DFT results

Within HSE06 on r2SCAN+rVV10 geometries, antipolar orthorhombic (Pbca) ZrO2 with Sr on 6.25% of the cation sites and compensating vacancies on 3.12% of the O sites, with the dopants filling adjacent cation planes in turn, normal to the polar phase's b axis (fully relaxed Zr30Sr2O62 supercell) (remark: not checked against measurements) is found to have an energy relative to the polar Pca21 phase of -12.4 meV per formula unit. Within r2SCAN, a Si3≡Si• dangling bond near the Al2O3/Si(001) interface (0.9 Å into the Si from interface 1, the upper (001) face of Si against Al2O3, total charge 0, reaction: Si-H + H′2 → Si-H′ + HH′) (remark: one path at one site in one model; the same calculation in HSE06 missed its lab check) is found to have an energy of the initial state relative to the neutral passivated site alone and H2 in the gas of 0.31 eV and an energy of the final state relative to the neutral passivated site alone and H2 in the gas of 0.31 eV.